Computed values

| formula | symmetry | case | theory | remark | result |
|---|---|---|---|---|---|
| La-doped, O-deficient anatase TiO<sub>2</sub> (4 La_Ti + 2 V_O in 8 f.u.) | - | lowest-energy arrangement identified, zero stress, space group P21/c, ideal anatase cell setting with a ≤ b | PBEsol on r2SCAN+rVV10 geometries | not checked against measurements; the anatase cell is probably only metastable; the anatase cell is partly reconstructed | mean Born dynamical charge of oxygen in the a direction -2.47 e; average Born dynamical charge of O along b -2.34 e; mean Born effective charge Z*<sub>cc</sub> of O -2.55 e |
| gaseous SnH2Et | - | name: ethyldihydridotin | ωB97M-V//ωB97X-D3(BJ) | - | cation relaxation energy (E<sub>relaxed</sub> − E<sub>neutral</sub> geometry) -0.80 eV; ΔE for anion relaxation from the neutral equilibrium structure -0.55 eV |
| CoSi<sub>2</sub> | Fm-3m | point defect Ag<sub>Co</sub> | LAK + defect scattering theory | not checked against measurements | residual resistivity increase per at.% of defects, dilute limit 6.79 μΩ cm per at.% |
| monoclinic ZrO<sub>2</sub>(-111), hydroxylated (4.5 bridging OH per nm²) | - | reaction Ru(tmm)(CO)3 → Ru(tmm)(CO)2* + CO (Ru(tmm)(CO)3 = tricarbonyl(trimethylenemethane)ruthenium) at a full inhibitor layer of trimethoxy(propyl)silane (bound by Si(nPr)(OMe)3 + H* → SiC5H13O2* + CH4O; 2.3 per nm²), less one molecule per cell,, lateral cell area 1.33 nm², under 10 Pa of gas | transition-state theory on optB88-vdW//r2SCAN+rVV10 | not checked against measurements; with estimated vibrations | activation energy for reaction out of the adsorbed state from the Arrhenius equation at 250 °C 1.85 eV; log10 of the first-order rate constant for reaction of the adsorbed species, in s⁻¹, at 250 °C -4.7; log10 of the reactive sticking coefficient at 250 °C -11.4 |
| B20 CoSi | P2<sub>1</sub>3 | point defect Ag<sub>Co</sub> | PBEsol | not checked against measurements | change in defect formation energy at -1.5% volumetric strain under hydrostatic deformation 196 meV; change in defect formation energy at +1.5% volumetric strain under hydrostatic deformation -188 meV; formation energy relative to the unstrained crystal at -2% biaxial strain in the (001) plane 330 meV; formation energy relative to the unstrained crystal at +2% biaxial strain in the (001) plane -292 meV; change in defect formation energy at -1% strain under uniaxial stress along [100] 58 meV; change in defect formation energy at +1% strain under uniaxial stress along [100] -54 meV |
| a single Ru adatom at a B step (with a triangular microfacet), with Cu in every third site of its edge, of Ru(0001) | - | - | transition-state theory on r2SCAN+rVV10 with PBEsol's prefactor | this method missed its lab check on barriers; the program warned about an electronic state; functionals disagree on its spin; the slab's magnetism may be an artefact; the added element's arrangement is assumed | k<sub>edge</sub> per path for hopping along the step foot (T = 25 °C) 0.034 s⁻¹; k<sub>edge</sub> per path for hopping along the step foot (T = 100 °C) 18 s⁻¹; k<sub>edge</sub> per path for hopping along the step foot (T = 250 °C) 24000 s⁻¹; k<sub>edge</sub> per path for hopping along the step foot (T = 400 °C) 1.3e+06 s⁻¹ |
| H at an interstitial site in amorphous In-Ga-Zn oxide (In:Ga:Zn = 4:2:3 at. ratio) | - | Δμ = 0 relative to ½H<sub>2</sub>, E<sub>F</sub> = CBM, sample 1 with 168 atoms | HSE06 (relaxed in HSE06) | a learned potential made the glass; the activation energy is too high, to judge by measurements | sum of the lowest formation energy and the long-range migration barrier, charge +1 0.35 eV |
| amorphous oxide of In and Zn in the atomic ratio 1:1 | - | Zn atom (neighbours O at 1.96, 1.97, 1.97 and 1.98 Å; nearest metal In at 2.94 Å; 2.2 Å from the defect) at an O vacancy (charge +2; the missing O was bonded to 2 In and 1 Zn; nearest metals In at 2.1 Å, Zn at 2.2 Å, In at 2.3 Å, Zn at 2.9 Å and In at 2.9 Å) | r2SCAN ΔSCF | not checked against measurements; a learned potential made the glass; without the cell's charged background, about 0.2 eV higher per unit of positive charge | Zn 2p core-level shift (CLS) from the mean Zn binding energy in the pristine film 0.21 eV |
| solid Al(C12H22N3)(Me)2 (C12H22N3 has SMILES CN(C)Cc1ccc(CNC(C)(C)C)[n-]1) | - | P21/c phase, molecular solid, 4 formula units in each primitive cell | rev-vdW-DF2 | - | mass per unit volume 1.122 g/cm³; lattice constant along the unique axis 11.022 Å |
| Σ3 (111)[1-10] symmetric tilt grain boundary in CsCl-type RuAl | - | - | RPBE | not checked against measurements | grain-boundary energy, γ<sub>GB</sub> 1.362 J m-2 |
| substitutional F at the O site in low-density amorphous InGaZnO<sub>4</sub> (ρ = 5.53 g/cm³) | - | fourfold O site in the pristine host, with Ga at 1.87 Å and In at 2.11, 2.24 and 2.42 Å | DD-PBE0 | a learned potential made the glass; not checked against measurements; one site in one model; includes a lasting rearrangement of the glass | reaction energy for filling the oxygen vacancy with ½F<sub>2</sub> (charge state 0 → +1, Fermi level at the CBM, negative if favorable) -3.97 eV; reaction energy for filling the oxygen vacancy with ½F<sub>2</sub> (charge state +2 → +1, Fermi level at the CBM, negative if favorable) -5.05 eV |
| O vacancy near the amorphous SiO<sub>2</sub>/amorphous InGaZnO<sub>4</sub> interface (model 2) | - | mixed Ga/In coordination (3 Ga, 1 In), 6.6 Å inside a-InGaZnO<sub>4</sub> from interface 1 | r²SCAN | one site in one model; a nearby site is lower; a lower state of another sort isn't counted; a lower structure may be missing; the same calculation in HSE06 missed its lab check | spacing of the (q/q−1) and (q+1/q) charge transition levels, U_eff = ε(q/q−1) − ε(q+1/q), at q = +1 -0.54 eV |